Computed values

r2SCAN-L gives an ultrathin sheet of ReMoTaSe₆ an electron affinity of 4.16 eV.
DFT-r2SCAN predicts that the tetragonal TlKSe₂(100) surface in I4/mcm (film thickness 12.0 Å) has an electron affinity of 4.29 eV.
HSE03 gives an ultrathin sheet of monoclinic BiSb₂GaTe₆ in Cm (layer number N = 1) an electron affinity of 4.32 eV.
LAK gives the trigonal RhKSe₂(101̄0) surface in P3̄m1 (film thickness 9.9 Å) an electron affinity of 3.57 eV.